Simulation summary

formula & symmetry & case & theory & result \\
\hline
RbHfZr2I6 & P-1 & no spin & r2SCAN+D3 & density 5.72 g/cm³ \\
Na4TiSe4 & P-42_1c & - & DFT-r2SCAN & formation energy -1.3 eV per atom \\
Na3NiH5 & P4/nmm & - & DFT-PBE & density 2.16 g/cm³; energy above competing phases 11 meV/atom; cohesive energy 2.31 eV/atom \\
ThUCP & P4/nmm & - & DFT-r2SCAN & magnetic moment 0.0 μB per atom \\
Zr4Ir2N & Fd-3m & - & DFT-r2SCAN & magnetic moment 0.0 μB per atom \\
CdSiN2 & I-42d & - & HSEsol & formation energy -0.7 eV per atom \\
TlPd3Se5 & P31m & - & DFT-r2SCAN & computed band gap 0.0 eV \\
K2Na2SiSe4 & P-4 & - & r2SCAN+rVV10 & density 3.04 g/cm³; energy above competing phases 58 meV/atom; cohesive energy 3.34 eV/atom \\